Calculated properties

Fe3Ge (Pm-3m) by phonons alone in PBEsol, with the spins held in order, at 300 K => mean free path of conduction electrons at 300 K limited by lattice vibrations alone 12.9 nm, resistivity due to electron-phonon scattering at 300 K 23.71 μΩ cm